Computed values

r²SCAN predicts that Nb6Cr5Al [Immm, #71] has a nearest neighbours (Nb–Cr) of 2.65 Å and a nearest neighbours (Nb–Al) of 2.74 Å. r2SCAN+U predicts that LiY2CrO6 [P21/c, #14] has a nearest neighbours (Cr–O) of 1.83 Å, a nearest neighbours (Li–O) of 2.00 Å and a nearest neighbours (Y–O) of 2.23 Å. r2SCAN+U predicts that LiCdPuO5 [C2/c] has a field gradient Vzz (Li) of 0.125 ×10²¹ V/m², a field gradient's asymmetry (Li) of 0.44, a quadrupole coupling size (Li) of 0.121 MHz, a highest NQR line (Li) of 0.062 MHz, a field gradient Vzz (Cd) of -23.7 ×10²¹ V/m² and a field gradient's asymmetry (Cd) of 0.84. r2SCAN + SOC gives Na5InCl6 [C2/m] a valence spin splitting of 0.00 meV, a valence spin splitting coefficient α of 0.00 eV Å, a conduction spin splitting of 0.00 meV and a conduction spin splitting coefficient α of 0.00 eV Å. r2SCAN+U predicts that Fr3VOF5 [I4mm, #107] has an electron effective mass of 5.80 electron masses. r²SCAN predicts that Sr7YbIr2O12 [R32, #155] has a magnetic moment of 0.1 μB per atom. r²SCAN gives AlSiAs3 [Pnma, #62] a hole mass (along a) of 0.24 m_e, a hole mass (along c) of 0.27 m_e and a hole mass (along b) of 1.4 m_e. r²SCAN gives orthorhombic ZnSiN2 [Pna21] a distance to the next valence band of 0.00 eV.